- K₂CuCoH₆ (P3̄m1): r2SCAN effective mass of electrons 0.84 m₀
- ordered Ba₀.₅Ca₀.₅ZrO₃ (P4/mmm): evGW0@r²SCAN theoretical minimum vertical band gap 5.300 eV
- RbVBr₃ (P6₃/mmc), +1.5% uniaxial strain parallel to [11̄00]: PBEsol largest local spin magnetic moment μ_spin 2.590 Bohr magnetons, total energy per atom referenced to zero strain 0.473 meV/atom, longitudinal stress in uniaxial tension (+) or compression (−) 0.369 GPa; vs experimental value: unstrained RbVBr3 (P63/mmc): ordered moment 1.53 μB (for V, neutron diffraction)
- Ba₂Fe₂OSe₂Cl₂ (I4/mmm): HSE06 volume per atom 22.5 Å³/atom